Simulation summary

Q: What does PET-OMat-S (machine-learned potential) give for LiAgIn$_2$S$_4$ (I$\bar{4}$)?
A: The compression modulus is 43 GPa.

Task: estimate the PET-MAD-S 1.6+D3(BJ) (machine-learned potential) result for Hg₆SSeTe₄ (#21).
Answer: compression modulus 44 GPa

Q: What does MEAM (force field) give for Mn$_2$FeCo (Pmmm) (remark: doubtful: it relaxed to a cell whose proportions differ from the given one's by over 8%)?
A: The compression modulus is 172 GPa.

Task: estimate the PBE result for In$_4$P$_2$AsSb (R3m).
Answer: compression modulus 49 GPa

Experiment gives NiS (NiAs type, P63/mmc) a bulk modulus of 156 GPa (diamond-anvil powder XRD).
Q: What does PBEsol give for NiS (P4$_2$/mmc)?
A: The compression modulus is 121 GPa.

Q: What does SevenNet-l3i5 (machine-learned potential) give for Zr$_7$NbC$_4$ (R3m)?
A: The compression modulus is 120 GPa.

Task: estimate the Stillinger-Weber (force field) result for Cd$_3$Zn$_3$SSe$_5$ (P3m1).
Answer: compression modulus 65 GPa

Q: What does EAM (force field) give for Fe$_2$Co$_3$Ni$_3$ (Pmmm)?
A: The compression modulus is 161 GPa.

Task: estimate the SevenNet-0+D3(BJ) (machine-learned potential) result for Be2ZnCd3S6 (P1).
Answer: compression modulus 70 GPa

Q: What does SevenNet-0 (machine-learned potential) give for NbTi2SnO8 (Imm2)?
A: The compression modulus is 185 GPa.

Q: What does SevenNet-l3i5 (machine-learned potential) give for Co$_3$Fe (Pm$\bar{3}$m) (lattice parameters set to Pt$_3$Fe values)?
A: The compression modulus is 88 GPa.

As measured, Hf (P63/mmc) has a bulk modulus of 109 GPa (hcp).
Task: estimate the PBEsol result for α-Hf.
Answer: compression modulus 115 GPa

Q: What does MACE-MPA-0 (machine-learned potential) give for AlBiFe2O6 (R3)?
A: The compression modulus is 155 GPa.

Q: What does PBEsol give for TiCuAl (P3m1)?
A: The compression modulus is 119 GPa.

Task: estimate the PET-MAD-S 1.6 (machine-learned potential) result for Nb$_2$CSi (R$\bar{3}$m).
Answer: compression modulus 197 GPa

Task: estimate the PET-OMat-S (machine-learned potential) result for NiHfO$_3$ (R$\bar{3}$).
Answer: compression modulus 163 GPa